a slab model of the orthorhombic Pca21 Hf0.5Zr0.5O2 (010) surface (free-standing, 6 cation layers) (polar axis c, Hf and Zr in alternate planes, 2×1 cell, bare, doped with 1 Si for Hf per 53 Å² cell, dopants in the second cation layer) was studied in r2SCAN+rVV10 (remark: this method missed its lab check), where its energy of segregation from the middle of the slab (negative if exothermic) equals -0.904 eV per Si. Within ωB97M-V/SMD//B3LYP-D4, HF2⁻ attack on a Si(OSiH3)F2-OSiH3 cluster representing SiO2 with Si–O bond rupture in aqueous medium (associative pathway, 6 additional explicit waters, etchant concentration 1 mol/L) (remark: this method missed its lab check) is found to have a reactant complex (RC) electronic energy relative to infinitely separated reactants of -31.5 kJ mol⁻¹, an electronic energy of TS1 (Si–F bond formation) relative to the isolated reactants of -30.5 kJ mol⁻¹, a ΔE_elec of the first intermediate (adduct) vs. separated reactants of -63.3 kJ mol⁻¹, a ΔE_el of the second saddle point vs. separated reactants, Si-F forms and H transfer of -32.4 kJ mol⁻¹, an E_el(INT2, adduct) − E_el(separated reactants) of -79.1 kJ mol⁻¹ and an electronic energy of the hydrogen-transfer transition state (TS3) referenced to the infinitely separated reactants of -72.9 kJ mol⁻¹. Within RPBE, P diffusion in fcc Ir along the Σ3 (112) symmetric tilt grain boundary with tilt axis [1-10] (remark: the same calculation in r2SCAN missed its lab check) is found to have a solute segregation energy from the preferred site in bulk iridium (negative for binding) of -1.26 eV. the aqueous cleavage of the Si-O bond of Si(OH)2-O in the ring Si(OH)2O(SiH2O)2 (a cluster model of strained SiO2) by OH⁻ with N(CH3)4⁺ (3 extra explicit H2O, [preassociated etchant] = 1 M, associative mechanism) was studied in LC-ωPBE-D3(BJ)/SMD//B3LYP-D4 (remark: this method missed its lab check; the change with temperature is unreliable), where its log10(k_Eyring/s⁻¹) per bond at 80 °C with 1 mol/L pre-associated etchant equals 4.5. gaseous Ta(NtBu)H3 (name: (tert-butylimido)trihydridotantalum) was studied in binary-encounter-Bethe (BEB) theory on G0W0 levels//ωB97X-D3(BJ) (remark: not checked against measurements), where its total cross section for ionization by electron impact at 10 eV equals 0.0337 Å², its total cross section for ionization by electron impact at 12 eV equals 0.783 Å², its total cross section for ionization by electron impact at 15 eV equals 3.34 Å², its total cross section for ionization by electron impact at 20 eV equals 8.27 Å², its total cross section for ionization by electron impact at 30 eV equals 14.8 Å² and its total cross section for ionization by electron impact at 50 eV equals 19.6 Å². An ordered alloy formed by replacing 1 out of every 16 Mo atoms with Ca in Mo (Im-3m) (uncharged Mo15Ca ordered cell, symmetry Pm-3m) was studied in RPBE, where its average lattice parameter a referred to the host unit cell equals 3.201 Å. An ordered monolayer of the amine C18H39N (R-NH2 → RNH2*, R = octadecyl) on bare (0001)-oriented rhenium surface (packing density 4.36 molecules/nm², 2 per supercell) was studied in rev-vdW-DF2 (remark: not checked against measurements), where its SAM formation energy per molecule vs the unfunctionalized surface and gas-phase precursor (negative if exothermic) equals -2.39 eV, its SAM formation energy per area vs the unfunctionalized surface and gas-phase precursor (favorable when negative) equals -10.4 eV/nm² and its bare-surface work function Φ_0 equals 5.27 eV. A Cl atom (in BCl2; bonded to B; one of 2 alike) of reacted BCl3 (split into BCl2F (with F from the slab, with no bond to the surface) and Cl (on Si)) on Si(111) slab with every first-layer Si singly terminated by F (θ = 0.87 nm⁻²) was studied in PBEsol ΔSCF on r2SCAN+rVV10 geometries (remark: not checked against measurements; an idealized termination; other products may be lower), where its Cl 2p3/2 core-level shift (CLS) from the line of Cl bound to B in gas-phase BCl3 equals -0.82 eV. diffusion of the Si vacancy along the coincidence interface of B20 CoSi(001) with O-terminated α-quartz SiO2(0001) (commensurate 8:7 interface supercell, rotated 0°, SiO2 strained 2.9%/1.8%) was studied in r2SCAN meta-GGA (remark: this method missed its lab check; an idealized interface; the host has moments that may be an artifact; not relaxed in its magnetic state; r2SCAN probably overstates its magnetism; the interface was relaxed in a higher electronic state), where its energy change on moving the defect from bulk CoSi to the boundary (negative if energetically favourable) equals -1.36 eV. a shorted capacitor of wurtzite ZnO (0001) between Zr-ended ZrN(111) electrodes (8 cation planes thick, rock-salt ZrN strained to fit the film, single domain, at the interface that the polarization points toward) was studied in r2SCAN+rVV10 (remark: not checked against measurements; an interface reacted; the film reconstructed here), where its distance between the film's outermost cation plane and the first electrode plane equals 3.17 Å, its intralayer buckling of the electrode's 1st layer equals 0.00 Å, its QTAIM charge per unit area on the closer half of the electrode equals 12.18 e/nm², its average Bader charge of the film's outermost O atoms equals -1.39 e and its signed distance from the film's outermost cation plane to its outermost oxygen atom (outward positive) equals 2.01 Å. An O atom (in a molecule with no bond to the surface; bonded to C and Sb; accepting an H bond from O; one of 3 alike) of intact adsorbed Sb(OEt)3 on α-cristobalite SiO2(101) surface with 4.9 single silanol groups per nm² (θ = 0.61 nm⁻²) was studied in r2SCAN ΔSCF on r2SCAN+rVV10 geometries (remark: not checked against measurements), where its initial-state part of the O 1s shift (relative to O bonded to C and Sb in gaseous Sb(OEt)3) equals 0.84 eV. Within r2SCAN meta-GGA, a freestanding 0.8 nm thick membrane with (110) surface orientation, made of TiSi2 (Cmcm) (14-layer slab, Si-terminated on both sides, outermost Si–Si interlayer spacing 0.40 Å before relaxation, transport along [001] at 300 K, projected onto atomic spheres) is found to have a fraction of the ballistic conductance carried by layer 1 from the top (Si) of 5.3 %, a fraction of the ballistic conductance carried by layer 2 from the top (Si) of 3.7 %, a fraction of the ballistic conductance carried by layer 3 from the top (Si) of 4.7 %, a fraction of the ballistic conductance carried by layer 4 from the top (Ti) of 20.1 %, a fraction of the ballistic conductance carried by layer 5 from the top (Ti) of 13.8 % and a fraction of the ballistic conductance carried by layer 6 from the top (Si) of 1.5 %. V_{O}-Al_{La} in hexagonal La2O3 (charge -1, at a 4-fold site of O, C1 but nearly Cs symmetry, local vibrational mode: the highest of 2) was studied in HSE06 at r2SCAN's lattice (remark: its lab check passed, but had no case like this), where its ω_harm equals 582 cm^-1. Within r2SCAN meta-GGA, Ia-3 In2O3 with 9.5×10²⁰ Mo atoms/cm³ occupying 3.12% of the In positions (r2SCAN cell dimensions of the dopant-free crystal, periodic neutral dopants on 6-coordinate sites with O ligands, local point group -3, spin-orbit effects excluded) (remark: not checked against measurements; another form is close in energy, and other methods may prefer it; dopant states pin the Fermi level, so the carrier count is an estimate) is found to have a band velocity relative to the undoped band's (corrected for the array's band folding, conduction band, at the level that 0.5 electrons per dopant would reach) of 0.96, a spectral weight kept by the unfolded band (conduction band, at the level that 0.5 electrons per dopant would reach) of 96 %, a share of the band on Mo (conduction band, at the level that 0.5 electrons per dopant would reach) of 1.9 % and a share of the band on the replaced atom before doping (conduction band, at the level that 0.5 electrons per dopant would reach) of 1.9 %. Migration of the Cl interstitial in RuO2 (P4_2/mnm) (kick-out configuration with Cl in place of O at the energy minimum, transport along the fastest axis [001], HCl/H2 atmosphere with 1 bar of each gas, hypothetical dilute solution with no compound forming) was studied in r2SCAN+rVV10 + harmonic transition-state theory on rescaled r2SCAN geometries and vibrations (remark: not checked against measurements; run without spin, though r2SCAN would give the crystal moments; one saddle of the network is mostly a move of host atoms, with an assumed prefactor; an unconverged hop may be higher; reaching this path from the most stable site may cost more), where its log10 P (permeability in atoms/m/s, T = 100 °C) equals -75.8, its log10 P (permeability in atoms/m/s, T = 400 °C) equals -34.5 and its log10 P (permeability in atoms/m/s, T = 800 °C) equals -15.3. Within PBEsol on r2SCAN+rVV10 geometries, a ferroelectric Pca2_1 Hf0.5Zr0.5O2(001) film sandwiched between Ti-terminated TiN(111) electrodes under short-circuit conditions (8 cation planes thick, ordered alloy, rock-salt TiN strained to fit the film, abrupt single-domain model, polarization counted from cubic fluorite, with Hf in place of all the outermost cations at its top interface, polarized away from the top interface) (remark: not checked against measurements; the film became distorted at an interface) is found to have an internal electric field along the film normal (positive along the polarization) of -2.1 MV/cm. Sc_{Ga}-Li_{Ga} in wurtzite GaN (charge 0, spin 1, about Cs symmetry, nucleus: N with 2 Ga at 1.89 Å, 1 Li at 1.94 Å and 1 Sc at 2.02 Å, 3.29 Å from the atom with the most spin) was studied in DD-PBE0 on HSE06 geometries, where its a_iso(¹⁴N) equals 3.78 MHz, its dipolar hyperfine coupling T of ¹⁴N (A∥ = A_iso + 2T) equals 2.60 MHz, its ¹⁴N NQCC equals 1.60 MHz and its spin density integrated over the atom's Voronoi cell equals 0.121 electrons. Within r2SCAN meta-GGA, Si on Hf's site next to Ta on Hf's site in HfO2 (Pca21) (in its lowest form at each charge) (remark: the supercell may bias an open shell's anisotropy; not checked against measurements) is found to have a lowest diagonal component of the elastic dipole tensor in its principal axes, for charge state -2 and a Fermi level at the valence band edge (positive if it swells the crystal) of 1.6 eV, a middle principal elastic dipole moment at charge -2, Fermi level at VBM (sign convention: positive expands the crystal) of 7.9 eV and a maximum eigenvalue of the elastic dipole tensor P_ij for q = -2 and E_F = E_VBM (positive = expansive) of 14.3 eV. the reaction Ni(dmap)2* → Ni(CH3N(CH3)CHCH(CH3)O)(dmap)* + H* on Ni/Si-terminated NiSi(111) precovered with 2.6 N(CH3)2 per nm² (1.54 nm² cell, dmap: 1-dimethylamino-2-propoxide) was studied in harmonic transition-state theory on r2SCAN+rVV10//rev-vdW-DF2 (remark: the same calculation in rev-vdW-DF2 missed its lab check on clean surfaces' barriers; the layer rearranges into a higher form than its reference, and a lower one may exist; any barrier to entering the layer is left out; may be too fast, as any rise to the separated fragments isn't counted), where its common logarithm of the reaction probability per surface collision from the gas phase at 300 °C, layer blocking not included equals 0.0. The band of the symmetric N-C stretch of CH3 bonded to N (one mode per cell) at the reacting site after the step SiMe3(NMe2) → SiMe3* + NMe2* on clean GaAs(110) slab (1.4 nm² surface cell) was studied in r2SCAN+rVV10 (remark: the product may have lower forms), where its mean length of the bonds involved in the stretch equals 1.445 Å, its Cartesian interatomic force constant along the bond equals 21.0 eV/Å² and its relative contribution of the named vibration to the band equals 76 %. A Cl atom (in Cl2Si; bonded to Si; one of 2 alike) of reacted SiCl4 (split into Cl2Si (on N) and 2 × Cl (on Si)) on bare β-Si3N4(10-10) (coverage 0.76 per nm²) was studied in HSE06 ΔSCF on r2SCAN+rVV10 geometries (remark: its lab check passed, but had no case like this; other products may be lower), where its E_B(Cl 2p3/2) (adsorbate-free surface E_vac = 0, calibrated to one experimental line) equals 205.71 eV. Within HSE06 hybrid DFT, an As vacancy near the interface of Al2O3 on As-terminated In0.5Ga0.5As(001) (1.1 Å into the In0.5Ga0.5As from interface 1, the upper As-terminated (001) face of In0.5Ga0.5As against Al2O3, at a site bonded to 1 Al + 1 Ga + 1 In) (remark: one site in one model; a charge may be bound only by the small cell; this method missed its lab check) is found to have an isotropic In-115 hyperfine coupling constant of the atom with the largest spin density, charge state 0 of 2375.0 MHz. Within B3LYP-D4/C-PCM with 12 explicit outer waters, [RuO(C3H2O4)(H2O)3] dissolved in water (octahedral, triplet, ligand bound by 2 carboxyl O; ligand, in any protonation state: malonate) is found to have a mean ruthenium–carboxyl oxygen bond length of 2.013 Å, an average Ru–O(oxo) bond length of 1.758 Å, a mean Ru–O(aqua) distance of 2.133 Å, a number of H-bonds donated to outer-shell waters of 6 and a hydrogen-bond number N_HB (donor: outer waters, acceptor: solute) of 5. Within r2SCAN meta-GGA, an O atom (bonded to 1 In and 3 Zn at 2.01 to 2.13 Å) in non-crystalline In-Zn oxide of metal composition In:Zn = 1:5 (undefected host, quenched structure no. 4) (remark: such values missed their lab check; a learned potential made the glass) is found to have an oxygen-17 quadrupolar coupling C_Q of -3.51 MHz and an EFG asymmetry parameter η of 0.38.